We ran PET-MAD-S 1.6 (machine-learned potential) on Al₂GeGa₅ (space group P3m1) and found that its softest optical mode frequency at q = 0 (negative if unstable) is 29.47 cm⁻¹.